Simulation summary

AgZn₂Fe in P4/mmm by DFT-PBEsol (remark: without LO-TO splitting) → highest zone-center phonon 251 cm-1
ordered Cs₁.₅Rb₀.₅Se in Ibam by SevenNet-0+D3(BJ) (machine-learned potential) → volume 48 Å³/atom